DFT results

- SrO-ended tetragonal SrTiO3(001) after HBr adsorption at 9.9 per nm² on the bare surface, removal of one surface atom as SrBr2(g), 1.21 nm^2 surface supercell: HSE06//r2SCAN+rVV10 (remark: not checked against measurements; a lower structure may exist; a rebuilt layer, which a real surface needn't reach; an upper bound) lowest-energy removal cost among the sites examined, any ligands taken off the surface 2.75 eV
- initially adsorbate-free 4H-SiC(11-20) bearing 7.5 adsorbed HCl per nm², removal of one surface atom as CCl4(g), 1.07 nm^2 surface supercell: HSE06//r2SCAN+rVV10 (remark: not checked against measurements; an upper bound) lowest-energy removal cost among the sites examined, any ligands taken off the surface 13.22 eV
- initially unpassivated, dimerized silicon (100) in the buckled p(2×2) structure, after adsorbing 8.5 iodine atoms per nm², removal of one surface atom as SiI3(g), 1.18 nm^2 surface supercell: HSE06//r2SCAN+rVV10 (remark: not checked against measurements; a rebuilt layer, which a real surface needn't reach; an upper bound) lowest-energy removal cost among the sites examined, any ligands taken off the surface 0.65 eV
- rearranged fluorinated (-111)-oriented monoclinic HfO2 surface with F, after adsorption of 0.8 × 10¹⁴ HF molecules/cm², removal of one surface atom as HfF4(g), 1.31 nm^2 surface supercell: HSE06//r2SCAN+rVV10 (remark: not checked against measurements; a rebuilt layer, which a real surface needn't reach; an upper bound) lowest-energy removal cost among the sites examined, any ligands taken off the surface 1.85 eV
- diamond(100)-(2×1), with one H on each dimer atom, after replacing 4.0 H per nm² by F, removal of one surface atom as CF2(g), 1.01 nm^2 surface supercell: rev-vdW-DF2//r2SCAN+rVV10 (remark: not checked against measurements; an upper bound) lowest-energy removal cost among the sites examined, any ligands taken off the surface 8.66 eV
- initially bare ZrN(100) with 7.2 × 10¹⁴ N cm⁻² replaced by O, removal of one surface atom as Zr(g), 0.84 nm^2 surface supercell: r2SCAN+rVV10 (remark: not checked against measurements; an upper bound) lowest-energy removal cost among the sites examined, any ligands taken off the surface 6.83 eV